Calculated properties

Mn2FeZn in No. 25 by r2SCAN meta-GGA => formation enthalpy 0.00 eV/atom
BiNb3(PO4)6 in No. 146 by r²SCAN shifted to the HSE06 gap => ordinary refractive index at 589 nm 1.88, refractive index along the c axis at 589 nm 1.87